Within r²SCAN, a (11-21) slab of Au5Ga (space group No. 193) is found to have a surface formation energy of 0.8 J m-2.
lanthanum dialuminide (space group No. 129) was studied in r²SCAN, where its atomic volume equals 24 Å³ per atom.
The (10-11) surface of BaCu2 (space group P6/mmm) was studied in r²SCAN, where its WF equals 2.6 eV.
Si: silicon with 1 B and 1 H added, and 3 Si removed, structure 1498f8 was studied in our DFT code (PBEsol), where its energy change from the start equals -1.70 eV.
NbSe2I2 (space group P-1) was studied in HSE06+D3, where its computed electronic band gap equals 1.6 eV.
Within r²SCAN+rVV10, ordered PbI1.5Br0.5 (space group No. 160) is found to have a formation energy of -0.8 eV atom⁻¹.
NaCdF3 (space group No. 161) was studied in r²SCAN, where its magnetic moment per atom equals 0.0 μB/atom.
MoSe2, doped with 10^19.8 cm⁻³ Nb, grown at 1100 °C with anion share 0.76 was studied in VASP (PBEsol with hybrid band edges) (remark: in holes, at the solubility limit), where its log10 doping limit (cm⁻³) equals 20.77.